Computed values

Crystal  Space group  Case  Method  Remark  Formation enthalpy [eV atom⁻¹]
Zn$_{9}$Zr$_{2}$Y  R-3m  -  HSE06  doubtful: it includes the strain energy of another functional's geometry  -0.31
Ni$_{2}$CoIrSc$_{4}$  R-3m  -  r2SCAN+rVV10  -  -0.59
TiPdIn  P-62m  -  BEEF-vdW  -  -0.36
Sb$_{6}$TeSe$_{3}$  Pm  -  SG4  -  -0.11
Pd$_{2}$GeSi  P4mm  -  OFR2  doubtful: it includes the strain energy of another functional's geometry  -0.40
WNbO$_{5}$  P4/nmm  -  HSE06  doubtful: it includes the strain energy of another functional's geometry  -2.31
Fe5Co2  R-3m  -  vdW-DF2  doubtful: it includes the strain energy of another functional's geometry  0.04
CaOBr  C2/m  -  mBEEF  doubtful: it includes the strain energy of another functional's geometry  -2.28
SnCr$_{6}$Nb$_{2}$  Immm  -  PBEsol  -  0.11
SnHfO$_{4}$  Pnc2  -  HSE06  -  -2.71
In3AlSb3As  Pm  -  r2SCAN  -  -0.26
Pt$_{3}$Rh$_{2}$V$_{3}$  Pm  -  PBEsol  -  -0.50
MgLaAgIn  F-43m  -  PBEsol  -  -0.37
Pt$_{2}$NiI$_{9}$  P321  -  MACE-MPA-0 (machine-learned potential)  -  -0.19
Mo$_{2}$W$_{4}$Nb$_{5}$Ta  I4mm  -  N12  -  -0.08
OsRu$_{2}$P$_{12}$  P1  -  PBEsol  -  -0.50
HfGeO$_{4}$ (hafnium germanate)  P-42$_{1}$m  -  HSE06  -  -2.56
Ag$_{3}$Pt  R-3m  -  PBEsol  -  -0.02
Ga$_{2}$Rh$_{3}$V  P4/mmm  -  SevenNet-l3i5 (machine-learned potential)  -  -0.60
Nb$_{3}$TaB$_{4}$  Pm-3m  -  LAK  doubtful: it includes the strain energy of another functional's geometry  -0.65
CoSeBr  Pmmn  sheet, 1 layer  rVV10  -  -0.38
AlGa$_{3}$Ca$_{2}$  Cm  -  LDA  doubtful: it includes the strain energy of another functional's geometry  -0.52
AgBaSeF  P4/nmm  -  r2SCAN  -  -2.28
BiAsSe3  R3m  sheet, 1 layer  r2SCAN+rVV10  -  -0.18